| compound | case | method | remark | radial force constant kr between Au and each of its 4 nearest Si neighbours [eV/Å²] |
|---|---|---|---|---|
| diamond cubic silicon | gold substitutional (Au_Si), net charge -1 e | HSE | rough, as its electronic state depends on the k-points; the force constants are rough | 6.9 |